First-principles data

## K2MoO2(PO4) (Fmm2)
DFT-HSE06 results
magnitude of the largest Mo magnetic moment within atomic spheres: 0.44 μ_B

## TaMoS4 (Pm)
DFT-HSE06 results
magnitude of the largest Mo magnetic moment within atomic spheres: 0.38 μ_B

## KIrHCl6 (P1)
DFT-HSE06 results
magnitude of the largest Ir magnetic moment within atomic spheres: 0.55 μ_B

## La6ScTe8 (R-3)
DFT-HSE06 results
magnitude of the largest Sc magnetic moment within atomic spheres: 0.46 μ_B

## Cs3CoCl5 (I4/mcm)
DFT-HSE06 results
magnitude of the largest Co magnetic moment within atomic spheres: 2.59 μ_B
experimental value: ordered moment = 3.2 μB (tetragonal, for Co, neutron diffraction)

## Cr2OCl2 (Fddd)
DFT-HSE06 results
magnitude of the largest Cr magnetic moment within atomic spheres: 3.08 μ_B

## CrH2Cl6 (C2/c)
DFT-HSE06 results
magnitude of the largest Cr magnetic moment within atomic spheres: 2.12 μ_B
magnitude of the largest Cl magnetic moment within atomic spheres: 0.11 μ_B

## PbInCrCl6 (P312)
DFT-HSE06 results
magnitude of the largest Cr magnetic moment within atomic spheres: 2.79 μ_B

## BaLaCoO4 (P212121)
DFT-HSE06 results
magnitude of the largest Co magnetic moment within atomic spheres: 2.86 μ_B
magnitude of the largest O magnetic moment within atomic spheres: 0.19 μ_B

## MnRh2TeO8 (P2/m)
DFT-HSE06 results
magnitude of the largest Mn magnetic moment within atomic spheres: 3.27 μ_B
magnitude of the largest O magnetic moment within atomic spheres: 0.16 μ_B
magnitude of the largest Rh magnetic moment within atomic spheres: 0.16 μ_B

## MoO(OH) (P21/m)
DFT-HSE06 results
magnitude of the largest Mo magnetic moment within atomic spheres: 1.71 μ_B

## Rb2CuI2Cl2 (Cmce)
DFT-HSE06 results
magnitude of the largest Cu magnetic moment within atomic spheres: 0.55 μ_B